First-principles data

Crystal & Space group & System & Theory & Remark & Calculated band-gap energy [eV] & lab value \\
\hline
tetragonal PbHfSc & No. 129 & - & vdW-DF-C09 & - & 0.00 & - \\
tetragonal AlCrLa$_{2}$O$_{6}$ & No. 123 & - & AM05 & not the ground state & 0.56 & - \\
tetragonal Ni$_{2}$La$_{3}$S$_{6}$ & No. 139 & under biaxial strain of +1.2% in the (001) plane & HSE06 & - & 0.00 & - \\
ScO2 & C2/m & +2.4% biaxial strain in the (001) plane & r²SCAN+D3(BJ) & - & 3.91 & - \\
TiMnTe4 & P-3m1 & +3% biaxial strain in the (0001) plane, other dimensions held & vdW-DF-cx & - & 0.00 & - \\
orthorhombic AlPt$_{2}$ & No. 51 & under biaxial strain of -1.5% in the (001) plane & r²SCAN & - & 0.00 & - \\
monoclinic Sn$_{3}$Se$_{3}$S$_{2}$Te & No. 8 & lattice parameters set to W$_{3}$Se$_{3}$S$_{2}$Te values & HSE06+D3(BJ) & - & 0.00 & - \\
orthorhombic BaSe$_{2}$Mo$_{2}$O$_{11}$ & No. 36 & under biaxial strain of +1.5% in the (010) plane & HSE06@PBE & - & 4.21 & - \\
cubic Ni$_{3}$Si & No. 225 & - & HISS & - & 0.00 & Ni3Si (Pm-3m): band gap 0 eV (metallic, no gap) \\
chalcopyrite ZnGeAs$_{2}$ & - & under 1 GPa pressure & HSE06 & - & 1.12 & ZnGeAs2 (chalcopyrite, I-42d) at ambient pressure: band gap 1.15 eV (300 K) \\
Zr4Au4AlGa3 & P-43m & +1% uniaxial strain along [001] & r²SCAN+SOC & - & 0.68 & - \\
monoclinic Ge$_{5}$C$_{7}$ & No. 8 & under biaxial strain of -1.2% in the (001) plane & PBEsol & - & 0.00 & - \\